revTPSS run on BiSc3Se2S4, 2D slab (remark: doubtful) finished: valence band maximum below the vacuum level = 6.7 eV